MACE-MPA-0 (machine-learned potential) predicts that Mg4SeTe3 [R3m] ((0001) plane strained biaxially by -2.4%, remaining dimensions unchanged) has an energy relative to the unstrained cell of 11.68 meV/atom and a mean in-plane stress, positive in tension of -2.563 GPa.
PET-OMAD-S (machine-learned potential) predicts that RhSn2 [I4/mcm] has a lowest optical phonon at the zone centre (negative if imaginary) of 61.37 cm⁻¹.
SevenNet-0 (machine-learned potential) predicts that Cs2SnF3Br [I4mm] has a lowest optical phonon at the zone centre (negative if imaginary) of -116.1 cm⁻¹.
PBEsol predicts that NiZrF6 [Fm-3m] (-1.5% (001) biaxial strain) (remark: without LO-TO splitting) has a top optical phonon of 688 cm-1.
r2SCAN gives Ga3PAsN [Imm2] an energy of formation of -0.3 eV/atom.
r2SCAN+SOC predicts that YScAg4 [Cmmm] has a density of states within about 0.2 eV of the Fermi level of 0.383 states/eV per atom.
PET-OMAD-S+D3(BJ) (machine-learned potential) gives tetragonal SiS2 [I-42d] a mean lattice thermal conductivity at 300 K of 9.395 W/(m K), a lattice thermal conductivity across the c axis at 300 K of 8.213 W/(m K), a lattice thermal conductivity along the c axis at 300 K of 11.76 W/(m K) and a mean lattice thermal conductivity at 300 K with a single isotope of each element of 9.541 W/(m K).
GW (G0W0 from r2SCAN) predicts that KBeAs [P-6m2] has a calculated smallest direct gap of 2.126 eV.
r2SCAN predicts that Sc4CNO2 [I4/mmm] has a volume of 11 Å³/atom.
revTPSS predicts that Al2AsSb [C222] has a volume of 26 Å³/atom.
HSE06 predicts that Li3SbSe3S [Cm] has a density of 3.501 g/cm³, a mean distance to the nearest neighbour of 2.436 Å, a lattice constant a of 8.308 Å, a lattice constant b of 8.337 Å, a lattice constant c of 6.980 Å and a β of the conventional cell of 126.1 °.
r2SCAN predicts that RbNa4AuP2 [R-3m] (remark: without LO-TO splitting) has a top optical phonon of 311 cm-1.
PBEsol gives LuScAl2O6 [R3] (remark: doubtful) a mean electron mass of 3.72 m_e.
r2SCAN predicts that Ca6Sn2NF [Fm-3m] has an energy of formation of -1.4 eV/atom.
HSE06 gives TiCuZnAl [Pmmm] (remark: doubtful: it relaxed to a cell whose proportions differ from the given one's by over 8%) a volume of 15 Å³/atom.
SevenNet-l3i5 (machine-learned potential) gives ZrRu3B [Pm-3m] a longitudinal speed of sound in a polycrystal of 5.817 km/s, a transverse speed of sound in a polycrystal of 2.640 km/s and an elastic Debye temperature of 367.6 K.
r2SCAN+D3(BJ) predicts that RbNa2AgS2 [Pnnm] has a mean electronic relative permittivity of 3.513 and a long-wavelength refractive index (mean over directions) of 1.874.
rev-vdW-DF2 gives SbSeBr [R3m] a lowest optical phonon at the zone centre (negative if imaginary) of 78.98 cm⁻¹.
r2SCAN gives BaPbGe2O6 [Fm-3m] (remark: doubtful: the gap is so narrow that the bands may be crossed or inverted) a calculated smallest direct gap of 0.256 eV.
r2SCAN gives Ti6Se5O [P-62m] a volume of 16 Å³/atom.
optB86b-vdW gives FeTe [P6_3/mmc] a calculated band gap of 0.0 eV.
PBEsol gives Ta5Fe [P4/mmm] (remark: without LO-TO splitting) a top optical phonon of 230 cm-1.
AM05 predicts that La3SnO [Pm-3m] (+0.8% (001) biaxial strain) has a volume of 25 Å³/atom.
SG4 gives Sc2S2Se [R-3m] a calculated band gap of 1.7 eV.